{"formula": "TlCm3O6", "sg": "Cmc21", "xc": "r2SCAN", "Bader volume averaged over Tl sites [Å^3]": 19.0, "⟨V_Bader⟩(Cm) [Å^3]": 17.3, "Bader volume averaged over O sites [Å^3]": 13.8}
{"formula": "BaSrCuAl", "sg": "R3m", "xc": "r²SCAN+rVV10", "Bader volume averaged over Ba sites [Å^3]": 44.9, "Bader volume averaged over Sr sites [Å^3]": 37.7, "Bader volume averaged over Cu sites [Å^3]": 30.2, "Bader volume averaged over Al sites [Å^3]": 29.6}
{"formula": "Ba3YMg4", "sg": "P4/mmm", "xc": "r2SCAN", "Bader volume averaged over Ba sites [Å^3]": 35.7, "Bader volume averaged over Y sites [Å^3]": 27.5, "Bader volume averaged over Mg sites [Å^3]": 41.5}
{"formula": "CaRh2Sb2", "sg": "P4/nmm", "xc": "r2SCAN", "Bader volume averaged over Ca sites [Å^3]": 14.5, "Bader volume averaged over Rh sites [Å^3]": 22.3, "Bader volume averaged over Sb sites [Å^3]": 23.7}
{"formula": "FrTlS", "sg": "Pnma", "xc": "r²SCAN+rVV10", "Bader volume averaged over Fr sites [Å^3]": 42.1, "Bader volume averaged over Tl sites [Å^3]": 34.5, "Bader volume averaged over S sites [Å^3]": 32.5}
{"formula": "RhPd3Cu2", "sg": "P4/mmm", "xc": "r2SCAN", "Bader volume averaged over Rh sites [Å^3]": 14.6, "Bader volume averaged over Pd sites [Å^3]": 15.1, "Bader volume averaged over Cu sites [Å^3]": 11.0}
{"formula": "Ag2Pd(NO2)4", "sg": "P21/c", "xc": "r2SCAN", "Bader volume averaged over Ag sites [Å^3]": 19.5, "Bader volume averaged over Pd sites [Å^3]": 17.1, "Bader volume averaged over N sites [Å^3]": 7.5, "Bader volume averaged over O sites [Å^3]": 14.0}
{"formula": "K2NaNpCl6", "sg": "P21/c", "xc": "r²SCAN+U", "Bader volume averaged over K sites [Å^3]": 22.1, "Bader volume averaged over Na sites [Å^3]": 9.3, "Bader volume averaged over Np sites [Å^3]": 20.9, "Bader volume averaged over Cl sites [Å^3]": 36.5}
{"formula": "Ca3MgIn", "sg": "Cmcm", "xc": "r2SCAN", "Bader volume averaged over Ca sites [Å^3]": 19.1, "Bader volume averaged over Mg sites [Å^3]": 44.1, "Bader volume averaged over In sites [Å^3]": 57.9}
{"formula": "Cu3TaS4 (copper tantalum sulfide)", "sg": "Pmn21", "xc": "r2SCAN", "Bader volume averaged over Cu sites [Å^3]": 13.5, "Bader volume averaged over Ta sites [Å^3]": 14.8, "Bader volume averaged over S sites [Å^3]": 23.7}
{"formula": "Pd2PTe2", "sg": "P63/mmc", "xc": "r²SCAN+rVV10", "Bader volume averaged over P sites [Å^3]": 18.0, "Bader volume averaged over Pd sites [Å^3]": 16.7, "Bader volume averaged over Te sites [Å^3]": 26.2}
{"formula": "Ba2LaAl2As4", "sg": "C2/m", "xc": "r²SCAN+rVV10", "Bader volume averaged over Ba sites [Å^3]": 29.1, "Bader volume averaged over La sites [Å^3]": 22.5, "Bader volume averaged over Al sites [Å^3]": 8.8, "Bader volume averaged over As sites [Å^3]": 37.4}
{"formula": "Mg2IrPt9", "sg": "P4/mmm", "xc": "r2SCAN", "Bader volume averaged over Mg sites [Å^3]": 4.9, "Bader volume averaged over Ir sites [Å^3]": 14.9, "Bader volume averaged over Pt sites [Å^3]": 17.4}
{"formula": "NaCaGeO3(OH)", "sg": "P21", "xc": "r2SCAN", "Bader volume averaged over Na sites [Å^3]": 8.8, "Bader volume averaged over Ca sites [Å^3]": 12.0, "Bader volume averaged over Ge sites [Å^3]": 8.3, "Bader volume averaged over O sites [Å^3]": 17.2, "Bader volume averaged over H sites [Å^3]": 1.3}
{"formula": "C4H7BF2N2O2", "sg": "P21/c", "xc": "r²SCAN+rVV10", "Bader volume averaged over C sites [Å^3]": 8.3, "Bader volume averaged over H sites [Å^3]": 5.9, "Bader volume averaged over B sites [Å^3]": 1.1, "Bader volume averaged over O sites [Å^3]": 13.6, "Bader volume averaged over N sites [Å^3]": 12.7, "Bader volume averaged over F sites [Å^3]": 15.8}
{"formula": "Sc2CoAgSn2", "sg": "P3m1", "xc": "r2SCAN", "Bader volume averaged over Sc sites [Å^3]": 12.2, "Bader volume averaged over Co sites [Å^3]": 18.5, "Bader volume averaged over Ag sites [Å^3]": 23.1, "Bader volume averaged over Sn sites [Å^3]": 27.2}
{"formula": "NiRu2Pt8", "sg": "C2/m", "xc": "r2SCAN", "Bader volume averaged over Ni sites [Å^3]": 10.1, "Bader volume averaged over Ru sites [Å^3]": 13.0, "Bader volume averaged over Pt sites [Å^3]": 15.6}
{"formula": "Cs2HgZrSe4", "sg": "Fddd", "xc": "r²SCAN+rVV10", "Bader volume averaged over Cs sites [Å^3]": 40.5, "Bader volume averaged over Hg sites [Å^3]": 26.6, "Bader volume averaged over Zr sites [Å^3]": 15.5, "Bader volume averaged over Se sites [Å^3]": 41.7}
{"formula": "LiYP4O12", "sg": "C2/c", "xc": "r2SCAN", "Bader volume averaged over Li sites [Å^3]": 3.1, "Bader volume averaged over Y sites [Å^3]": 12.3, "Bader volume averaged over P sites [Å^3]": 2.8, "Bader volume averaged over O sites [Å^3]": 16.0}
{"formula": "YNiSn3", "sg": "Pbcm", "xc": "r2SCAN", "Bader volume averaged over Y sites [Å^3]": 16.7, "Bader volume averaged over Ni sites [Å^3]": 15.0, "Bader volume averaged over Sn sites [Å^3]": 27.0}
{"formula": "Y3Pd2Ga4", "sg": "C2/m", "xc": "r2SCAN", "Bader volume averaged over Y sites [Å^3]": 15.7, "Bader volume averaged over Pd sites [Å^3]": 24.9, "Bader volume averaged over Ga sites [Å^3]": 20.9}
{"formula": "Y6SbAs3Se2", "sg": "C2/m", "xc": "r²SCAN+rVV10", "Bader volume averaged over Y sites [Å^3]": 15.9, "Bader volume averaged over Sb sites [Å^3]": 39.0, "Bader volume averaged over As sites [Å^3]": 33.4, "Bader volume averaged over Se sites [Å^3]": 33.0}
{"formula": "Hf3RuAl3Si2", "sg": "P-62m", "xc": "r2SCAN", "Bader volume averaged over Hf sites [Å^3]": 14.7, "Bader volume averaged over Ru sites [Å^3]": 30.6, "Bader volume averaged over Al sites [Å^3]": 7.7, "Bader volume averaged over Si sites [Å^3]": 25.2}
{"formula": "Tl8S3I2", "sg": "C2/m", "xc": "r²SCAN+rVV10", "Bader volume averaged over Tl sites [Å^3]": 33.9, "Bader volume averaged over S sites [Å^3]": 27.9, "Bader volume averaged over I sites [Å^3]": 46.8}